At the ωB97M-V//r2SCAN+rVV10 level, the etch reaction BaF2(s) + CH3OH(g) → BaF(OCH3)(g) + HF(g) of BaF2 bulk phase [Fm-3m] (remark: only r2SCAN+rVV10 has a lab check's verdict) shows an energy change of the overall reaction per etched atom of 4.89 eV.

According to LAK on r2SCAN geometries, an In atom (with a share of the trapped electrons; neighbours O at 2.07, 2.11 and 2.15 Å; nearest metal In at 2.94 Å; 3.76 Å from the defect) at an O vacancy holding one H (charge -1; as H on metal; the missing O was bonded to 3 In and 1 Zn; nearest metals In at 1.8 Å, In at 2.3 Å, Zn at 2.7 Å, In at 3.7 Å and In at 3.8 Å) in amorphous In-Zn mixed oxide with a molar In-to-Zn ratio of 2:1 (remark: such values missed their lab check, which had only other elements; a learned potential made the glass; it may ionize in a larger cell; metals trap two of the electrons, and in HSE06 such forms are almost never as stable as charge +1) has a ¹¹⁵In nuclear quadrupole coupling constant (C_Q) of -201 MHz and a quadrupole asymmetry parameter η of 0.71.

At the G0W0@ωB97X-D3(BJ)//ωB97X-D3(BJ) level, gaseous Nb(O)H2 (name: dihydridooxoniobium) (remark: not checked against measurements) shows an electron binding energy of occupied level 1, numbered downward from the highest with degenerate levels taken together of 8.4 eV, an electron binding energy of occupied level 2, numbered downward from the highest with degenerate levels taken together of 10.9 eV, an electron binding energy of occupied level 3, numbered downward from the highest with degenerate levels taken together of 11.3 eV, an electron binding energy of occupied level 4, numbered downward from the highest with degenerate levels taken together of 11.4 eV, an electron binding energy of occupied level 5, numbered downward from the highest with degenerate levels taken together of 12.9 eV and an electron binding energy of occupied level 6, numbered downward from the highest with degenerate levels taken together of 13.0 eV.

At the r2SCAN+rVV10 level, a surface Cu atom (bonded to 8 Cu, and to B and Cl of the adsorbate; 0.1 Å above the adsorbate-free surface's top heavy atom; one of 2 alike) beside intact adsorbed BCl3 on clean Cu(100) (surface coverage 0.99 nm⁻²) shows a lower end of the Cu–Cu bond-length range of 2.46 angstrom, an upper end of the Cu–Cu bond-length range of 2.59 angstrom, a bond length between surface Cu and adsorbate B of 2.17 angstrom and a bond length between surface Cu and adsorbate Cl of 2.51 angstrom.

According to r2SCAN-D4//ωB97X-D3(BJ), the gas-phase dissociative electron attachment e⁻ + Co(EtCp)F → Co(EtCp) + F⁻ (remark: not checked against measurements) has a minimum energy thermochemically required for the reaction at 0 K of 2.20 eV.

According to HSE06 ΔSCF on r2SCAN+rVV10 geometries, an O atom (bonded to Ru; one of 2 alike) of intact adsorbed RuO4 on chlorinated rutile TiO2(110), with 2.6 terminal Cl and 2.6 bridging Cl per nm² (surface coverage 0.87 nm⁻²) (remark: its lab check passed, but had no case like this; less sure, as electrons probably drifted into a level that the hole pulls down) has an O 1s binding energy (referenced to the vacuum level of the adsorbate-free surface, calibrated to one measured line) of 538.42 eV and an O 1s chemical shift referenced to the substrate's own O 1s line of 1.75 eV.

At the ωB97X-D3(BJ) level, the protonolysis reaction MoO2(NH2)Cl(g) + NH3(g) → MoO2(NH2)2(g) + HCl(g) shows a singlet TS entropy relative to isolated reactants (T = 298 K, p = 1 bar) of -146.5 J/(mol K) and a zero-point energy correction to the activation enthalpy from separated reactants (singlet pathway) of -6.1 kJ/mol.

According to PBEsol ΔSCF on r2SCAN+rVV10 geometries, a Ga atom (in C4H10Ga; bonded to 2 C, and to 2 Ge of the surface) of reacted GaEt3 (split into C4H10Ga (on Ge) and C2H5 (on Ge)) on clean Ge(100)-p(2×2) surface with asymmetric dimers (surface coverage 0.78 nm⁻²) (remark: its lab check passed, but had no case like this; its calibration, in a metal, may not carry over; other products may be lower) has a Ga 2p3/2 binding energy (referenced to the vacuum level of the adsorbate-free surface, calibrated to one measured line) of 1120.86 eV.